First-principles data

Crystal	Space group	Theory	Result
Te₃SO₁₂	P1̄, no. 2	r²SCAN+D4	formation enthalpy -1.02 eV per atom
Pt₉As₈	Fm3̄m, no. 225	r²SCAN+rVV10	crystallographic density D_x 11.81 g/cm^3; decomposition energy (negative if stable) 114 meV per atom; cohesion energy 4.99 eV per atom; total DOS at the Fermi energy 0.36 per eV per atom